Calculated properties

monoclinic Al4Ga4P5As3 (space group Cm, No. 8) | GGA-PBE | average distance from the Al site to its 4 nearest neighbors: 2.417 Å
CuO (space group P42/mmc), +2.4% uniaxial strain along [001] | CHGNet 0.3.0 (machine-learned potential) | elastic strain energy: 3.307 meV atom⁻¹ | applied uniaxial stress (σ > 0 for tension): 3.848 GPa